InGaZnO4 in a low-density amorphous state at 5.53 g/cm³, O atom (bonded to 3 In; 2.95 Å from the defect) at an O vacancy holding one H (charge -1; as H on metal; the missing O was bonded to 4 In; nearest metals In at 1.9 Å, In at 2.0 Å, In at 2.5 Å, In at 2.7 Å and Ga at 3.6 Å) by r2SCAN meta-GGA (remark: such values missed their lab check; a learned potential made the glass; metals trap two of the electrons, and in HSE06 such forms are almost never as stable as charge +1; includes a lasting rearrangement of the glass) => C_Q (e²qQ/h) of ¹⁷O 3.58 MHz, EFG tensor asymmetry 0.52